Calculated properties

Calculations on the band of the antisymmetric deformation of CH3 bonded to Si (mixed with the antisymmetric deformation of CH3 bonded to N; 4 modes per cell) at the reacting site after the step O-H* + SiMe2(NMe2)2 → O-SiMe2(NMe2)* + HNMe2 on hydroxylated α-Al2O3(0001) slab bearing 15.3 bridging OH per square nanometer of surface (1.4 nm² cell) with r2SCAN+rVV10 (remark: such values missed their lab check in r2SCAN+rVV10; the product may have lower forms) yield a harmonic wavenumber of the band's lowest mode of 1445 cm-1 and a harmonic wavenumber of the band's highest mode of 1475 cm-1.

With r2SCAN+rVV10//rev-vdW-DF2, we obtain for the reaction CH3N(CH2)CH3* → CH3N(CH)CH3* + H* on Al/Co-terminated CoAl(110) (remark: the same calculation in rev-vdW-DF2 missed its lab check; the slab's lower magnetic state isn't used) an activation barrier from the adsorbed reactant of 0.25 eV.

With transition-state theory with Eckart tunneling on r2SCAN-D4//ωB97X-D3(BJ), we obtain for the gas-phase ligand exchange SiBr4 + SiH3N(CH3)2 → SiBr3N(CH3)2 + SiH3Br (remark: not checked against measurements; part of the path wasn't followed, so the barrier may be higher) a log10 of the rate constant in cm³ molecule⁻¹ s⁻¹ (100 °C, high-pressure limit) of -27.6, a log10 of the rate constant in cm³ molecule⁻¹ s⁻¹ (200 °C, high-pressure limit) of -25.1, a log10 of the rate constant in cm³ molecule⁻¹ s⁻¹ (300 °C, high-pressure limit) of -23.5 and a log10 of the rate constant in cm³ molecule⁻¹ s⁻¹ (400 °C, high-pressure limit) of -22.3.

With r2SCAN, we obtain for a Cr dopant on a Ni site (Cr_Ni) in NiAl [Pm-3m] a relaxation volume (216-site supercell) of 5.7 Å³, a distance from the defect atom to the nearest Al atom of 2.56 Å, a Bader charge of the Cr defect atom of -0.34 e and a local magnetic moment of the Cr defect atom along the cell's of 2.92 μB.